{"compound": "LaCeSe2S", "space_group": "Cmcm", "method": "HSE06", "computed direct band gap [eV]": 1.65}
{"compound": "CsNbB2O6", "space_group": "Pmn21", "method": "HSE06", "computed direct band gap [eV]": 5.08, "computed Eg^SOC [eV]": 4.82}
{"compound": "Nb3SBr3Cl4", "space_group": "P3m1, no. 156", "method": "HSE06", "computed direct band gap [eV]": 1.62, "computed Eg^SOC [eV]": 1.62}
{"compound": "Rb2Y2NpSe6", "space_group": "C2/m, no. 12", "method": "HSE06", "computed direct band gap [eV]": 2.56}
{"compound": "Ca3Cr2Si4O14", "space_group": "C2/c, no. 15", "method": "HSE06", "computed direct band gap [eV]": 4.33}
{"compound": "CsPtAtO6", "space_group": "P312, no. 149", "method": "HSE06", "computed direct band gap [eV]": 2.29, "computed Eg^SOC [eV]": 1.92, "computed SOC-corrected minimum direct gap [eV]": 1.99}
{"compound": "RbTaS3", "space_group": "P21/m, no. 11", "method": "HSE06", "computed direct band gap [eV]": 1.58, "computed Eg^SOC [eV]": 1.52, "computed SOC-corrected minimum direct gap [eV]": 1.59}
{"compound": "alpha-CoI2", "space_group": "P-3m1, no. 164", "method": "GW (G0W0 from r2SCAN)", "computed direct band gap [eV]": 2.20, "computed Eg^SOC [eV]": 2.20, "spectral weight of the quasiparticle peak at the VBM": 0.65, "quasiparticle weight at the conduction band minimum": 0.60}
{"compound": "AcFe3(BO3)4", "space_group": "R32", "method": "HSE06", "computed direct band gap [eV]": 3.66, "computed Eg^SOC [eV]": 3.63}
{"compound": "C2H7O2N3", "space_group": "P-1, no. 2", "method": "r2SCAN+rVV10", "computed direct band gap [eV]": 4.02}
{"compound": "RbUS4", "space_group": "C2/c, no. 15", "method": "r2SCAN+rVV10", "computed direct band gap [eV]": 1.12, "computed Eg^SOC [eV]": 0.85}
{"compound": "InAlF4", "space_group": "P4/mmm", "method": "HSE06", "computed direct band gap [eV]": 4.14, "computed Eg^SOC [eV]": 3.90}